According to DFT-r2SCAN, BaAl2GeSi [P3m1] has a wavelength (dip in reflectance) of 700 nm and a reflectance (dip in reflectance) of 39 %.
According to DFT-r2SCAN, Ba2ZnIn2 [C2/m] has a wavelength (dip in reflectance) of 600 nm and a reflectance (dip in reflectance) of 48 %.
According to DFT-r2SCAN, ordered Hf0.5Ti0.5Al3 [P4/mmm] has a wavelength (dip in reflectance) of 610 nm and a reflectance (dip in reflectance) of 44 %.
According to DFT-r2SCAN, Y4RuRh [I41/amd] has a wavelength (dip in reflectance) of 540 nm and a reflectance (dip in reflectance) of 42 %.
According to DFT-r2SCAN, Mg15In4Ga [P4/mmm] has a wavelength (dip in reflectance) of 520 nm and a reflectance (dip in reflectance) of 79 %.
According to DFT-r2SCAN, ThAl2 [Fd-3m] has a wavelength (dip in reflectance) of 460 nm and a reflectance (dip in reflectance) of 63 %.
At the r²SCAN+rVV10 level, Cu3ScTe4 [P-43m] shows a wavelength (dip in reflectance) of 710 nm and a reflectance (dip in reflectance) of 8 %.
At the DFT-r2SCAN level, Zr3Ru2Au [P4/mmm] shows a wavelength (dip in reflectance) of 400 nm and a reflectance (dip in reflectance) of 43 %.
According to DFT-r2SCAN, Zr6Si2P [P-62m] has a wavelength (dip in reflectance) of 460 nm and a reflectance (dip in reflectance) of 39 %.
According to DFT-r2SCAN, PdCuGa4 [I4/mcm] has a wavelength (dip in reflectance) of 460 nm and a reflectance (dip in reflectance) of 59 %.
At the DFT-r2SCAN level, YMg2ZrAu4 [P4/mmm] shows a wavelength (dip in reflectance) of 500 nm and a reflectance (dip in reflectance) of 39 %.
At the r²SCAN+rVV10 level, La6SbSe2S3 [C2/m] shows a wavelength (dip in reflectance) of 600 nm and a reflectance (dip in reflectance) of 16 %.
According to DFT-r2SCAN, LaB6 [Pm-3m] has a wavelength (dip in reflectance) of 670 nm and a reflectance (dip in reflectance) of 4 %.
According to DFT-r2SCAN, Sc10C3Bi4 [I4/mmm] has a wavelength (dip in reflectance) of 610 nm and a reflectance (dip in reflectance) of 32 %.
At the DFT-r2SCAN level, Sr2AuGeSi2 [Fmmm] shows a wavelength (dip in reflectance) of 620 nm and a reflectance (dip in reflectance) of 39 %.
According to r²SCAN+rVV10, PtRh3Se8 [C2/m] has a wavelength (dip in reflectance) of 740 nm and a reflectance (dip in reflectance) of 45 %.
According to DFT-r2SCAN, YMg2Cu3 [P63/mmc] has a wavelength (dip in reflectance) of 480 nm and a reflectance (dip in reflectance) of 47 %.
At the r²SCAN+U level, YNiO3 (yttrium nickelate) [R-3c] shows a wavelength (dip in reflectance) of 450 nm and a reflectance (dip in reflectance) of 12 %.
According to DFT-r2SCAN, Ca5PtGe2 [I4/mcm] has a wavelength (dip in reflectance) of 620 nm and a reflectance (dip in reflectance) of 31 %.
According to DFT-r2SCAN, Ca4AuSn3 [Pmm2] has a wavelength (dip in reflectance) of 430 nm and a reflectance (dip in reflectance) of 37 %.
According to DFT-r2SCAN, YCuAgSi2 [I-4m2] has a wavelength (dip in reflectance) of 530 nm and a reflectance (dip in reflectance) of 44 %.
According to DFT-r2SCAN, BaScO3 [Pm-3m] has a wavelength (dip in reflectance) of 520 nm and a reflectance (dip in reflectance) of 1 %.
At the DFT-r2SCAN level, Ca2Au3Al4Ge2 [Cmmm] shows a wavelength (dip in reflectance) of 520 nm and a reflectance (dip in reflectance) of 35 %.
At the r²SCAN+rVV10 level, NbVCSe2 [P3m1] shows a wavelength (dip in reflectance) of 400 nm and a reflectance (dip in reflectance) of 42 %.